DFT results

The initial uptake of tricarbonyl(trimethylenemethane)ruthenium after the inhibitor butylamine (100 Pa; a layer with a one-molecule gap in each cell wherever it stays) on bare Ru(0001) versus methylated amorphous SiO2 (SiOCH model) with 2.8 Si-CH3 per nm² and 1.4 OH per nm² (at 10 Pa precursor) was studied in transition-state theory on r²SCAN+rVV10 (no better than guessing on published processes) (remark: this method missed its lab check on sticking probabilities; first steps on ideal surfaces, not a film's selectivity; one patch of a glass that a learned potential made; the slab may have a lower form; this approach missed its lab check on selectivity; uptake on Ru(0001) may be too high; uptake on SiOCH may be too low), where its log10 of the Ru(0001)/SiOCH uptake rate ratio at 150 °C equals 11.0.